A sheet of SnGeIn4Te8 (C2/m) (2 layers) was studied in optB88-vdW, where its ionization potential (IP) equals 5.13 eV.

Within LDA, an isolated sheet of orthorhombic thallium monobromide (number of layers: 4) is found to have an ionization potential (IP) of 5.39 eV.